Computed values

SiH2I–I bond-breaking step SiH2I2* → SiH2I* + I* on Si-terminated TaSi2(10-12) with 7.9 CH3O nm⁻² preadsorbed, 1.53 nm² of surface per periodic cell by harmonic transition-state theory on optB88-vdW//rev-vdW-DF2 (remark: the same calculation in rev-vdW-DF2 missed its lab check on clean surfaces' barriers; the layer has a lower arrangement that the search missed; the surface itself rearranges; counts from the reactant's rearranged layer; the top may be too high, as its layer is in a higher form than the reactant's; the search may have missed a lower arrangement of the layer; may include a further rebuilding of the surface; the barrier may be far too high, as the top wasn't joined to the reactant; no saddle, as the path falls straight to the products; further bonds break past the saddle) => log₁₀ of the reaction probability per gas-surface collision at 300 °C, without blocking by the layer -12.6
a shorted capacitor of polar (Pca21) ZrO2 (001) between Mo(110) electrodes, 8 cation planes thick, bcc Mo strained to fit the film, abrupt single-domain model, polarization counted from cubic fluorite, with 1/2 O added and 1/2 H added for each outermost cation at its top interface, polarized away from the top interface by LDA on r2SCAN+rVV10 geometries (remark: not checked against measurements) => out-of-plane electric field E_film (negative if opposed to the polarization P) 0.7 MV/cm